GGA-PBEsol run on WCrO4 [Cmmm, No. 65], Sb incorporated on the W sublattice, 1 in 4 (remark: not the ground state) finished: density of states N(E) averaged over approximately E_F ± 0.4 eV = 0.244 states/eV per atom, spin polarization ratio near the Fermi energy = 9.56 %, total spin moment m_s of the cell = 12.58 Bohr magnetons, maximum atom-resolved spin moment = 2.490 Bohr magnetons
PBEsol+D3 run on CsCO3 [R-3c, No. 167], (11-20) face, 5.9 Å film (remark: doubtful: it includes the strain energy of another functional's geometry) finished: surface formation energy = 0.24 J m⁻²
MACE-MPA-0 (machine-learned potential) run on Pt2Co4NiIr3Al10 [Cm] finished: Debye temperature from elastic wave velocities = 379.1 K
r²SCAN run on KNaTl2O2 [Cm, No. 8], Pb incorporated on the Tl sublattice (site 1 of 2), 1 in 12 finished: ΔE_sub = 0.39 eV